Computed values

As measured, BeThN2 (hexagonal) has a density of 9.464 g/cm³ (X-ray density). According to r2SCAN, BeThN2 (Pna21) has a ρ of 7.32 g/cm^3 and a cohesion energy of 6.31 eV atom⁻¹.

At the r2SCAN level, Tl<sub>3</sub>PbRu<sub>4</sub>O<sub>14</sub> (R-3m, rhombohedral) shows a ρ of 8.89 g/cm^3, a cohesion energy of 4.45 eV atom⁻¹ and a total DOS at the Fermi energy of 0.346 per eV per atom.

According to r2SCAN, RuCu (R-3m) has a ρ of 10.68 g/cm^3, an energy above the convex hull of competing phases of 145 meV atom⁻¹, a cohesion energy of 4.95 eV atom⁻¹ and a total DOS at the Fermi energy of 0.78 per eV per atom.

According to r2SCAN, Pt<sub>6</sub>Ag<sub>9</sub>F<sub>2</sub> (P-31m, trigonal) has a ρ of 13.42 g/cm^3, an energy above the convex hull of competing phases of 67 meV atom⁻¹, a cohesion energy of 3.91 eV atom⁻¹ and a total DOS at the Fermi energy of 0.36 per eV per atom.

According to r²SCAN+U, Sr<sub>2</sub>TaVO<sub>6</sub> (I4/m, tetragonal) has a ρ of 6.71 g/cm^3 and an energy above the convex hull of competing phases of -46 meV atom⁻¹.

According to r2SCAN, Mg4Re25 (I-43m) has a ρ of 17.84 g/cm^3, an energy above the convex hull of competing phases of 2 meV atom⁻¹, a cohesion energy of 6.75 eV atom⁻¹ and a total DOS at the Fermi energy of 0.49 per eV per atom.

At the r2SCAN level, Cs<sub>2</sub>W<sub>2</sub>O<sub>7</sub> (P2<sub>1</sub>/c, monoclinic) shows a ρ of 6.61 g/cm^3, an energy above the convex hull of competing phases of 12 meV atom⁻¹ and a cohesion energy of 5.75 eV atom⁻¹.

According to r²SCAN+rVV10, KTa<sub>4</sub>Re<sub>2</sub>Sb<sub>4</sub> (P4/mmm, tetragonal) has a ρ of 10.29 g/cm^3, an energy above the convex hull of competing phases of 261 meV atom⁻¹, a cohesion energy of 5.71 eV atom⁻¹ and a total DOS at the Fermi energy of 0.52 per eV per atom.

According to r²SCAN+U+rVV10, Ca2CuO2Br2 (P4/mnc) has a ρ of 4.01 g/cm^3 and an energy above the convex hull of competing phases of 16 meV atom⁻¹.

At the r2SCAN level, Ti<sub>4</sub>In<sub>2</sub>GaC<sub>2</sub> (P6<sub>3</sub>/mmc, hexagonal) shows a ρ of 6.24 g/cm^3, an energy above the convex hull of competing phases of 56 meV atom⁻¹, a cohesion energy of 5.30 eV atom⁻¹ and a total DOS at the Fermi energy of 0.48 per eV per atom.

According to r2SCAN, Y<sub>3</sub>BiO<sub>7</sub> (Cmcm, orthorhombic) has a ρ of 6.42 g/cm^3, an energy above the convex hull of competing phases of 11 meV atom⁻¹ and a cohesion energy of 6.12 eV atom⁻¹.

At the r2SCAN level, NaSr<sub>2</sub>Ta<sub>5</sub>O<sub>10</sub> (P2<sub>1</sub>/m, monoclinic) shows a ρ of 9.05 g/cm^3 and a cohesion energy of 6.80 eV atom⁻¹.

At the r2SCAN level, CrAu<sub>4</sub>Al (Pmmm, orthorhombic) shows a ρ of 14.44 g/cm^3, an energy above the convex hull of competing phases of 35 meV atom⁻¹, a cohesion energy of 3.65 eV atom⁻¹ and a total DOS at the Fermi energy of 0.36 per eV per atom.

According to r2SCAN, Y<sub>3</sub>Pd<sub>6</sub>Al<sub>2</sub> (Im-3m, cubic) has a ρ of 7.60 g/cm^3, an energy above the convex hull of competing phases of 35 meV atom⁻¹, a cohesion energy of 4.93 eV atom⁻¹ and a total DOS at the Fermi energy of 0.51 per eV per atom.

According to r2SCAN, Ag<sub>15</sub>Cd<sub>4</sub>O<sub>20</sub> (R3c, rhombohedral) has a ρ of 7.57 g/cm^3, an energy above the convex hull of competing phases of 19 meV atom⁻¹, a cohesion energy of 3.03 eV atom⁻¹ and a total DOS at the Fermi energy of 0.35 per eV per atom.

According to r2SCAN, YCuMg3S5 (C2/m) has a ρ of 3.54 g/cm^3 and a cohesion energy of 4.40 eV atom⁻¹.